First-principles data

1. AlCuLaSi₂ (I4̄m2, #119), neutral missing aluminum atom (V(Al)), 25-atom cell: DFT (r2SCAN) average DOS within approximately ±0.4 eV of the Fermi level 0.412 states/eV per atom
2. Cr3GeC (Cmcm): HSE03 average DOS within approximately ±0.4 eV of the Fermi level 0.399 states/eV per atom, spin polarization P close to the Fermi level -1.89 %, maximum local spin moment 2.531 μB
3. SnMn₃N (Pm3̄m, #221), sulfur incorporated on the nitrogen sublattice (S(N)), 1 in 7: DFT (r2SCAN) average DOS within approximately ±0.4 eV of the Fermi level 0.651 states/eV per atom, spin polarization P close to the Fermi level -54.25 %, net μ_spin per cell 71.69 μB, maximum local spin moment 3.325 μB
4. AlGaGe2S6 (P312): M06-SX threshold energy for strong absorption (10 per micrometer) 3.308 eV, reflectance at 589 nm 21.91 %, refractive index n (λ = 589 nm) 2.760, absorption index k at 589 nm 0.000, refractive index n (λ = 193 nm) 2.941, absorption index k at 193 nm 1.616
5. ordered Sr₀.₅Ca₀.₅O (P4/mmm, #123), (110) slab, 12.4 Å film: DFT (LDA) (remark: doubtful: it includes the strain energy of another functional's geometry) surface energy σ 0.83 J/m2
6. Cu₅Pt₄Ge (P1̄, #2): DFT (r2SCAN) average DOS within approximately ±0.4 eV of the Fermi level 0.321 states/eV per atom
7. PtNb₂Ta₃ (Cmmm, #65): DFT (r2SCAN) mean bond length at the Ta site for 8-fold coordination 2.827 Å
8. RbSb₂Se₄ (P1̄, #2), (110) slab, 10.6 Å film: hybrid DFT (HSE06) computed energy gap 2.11 eV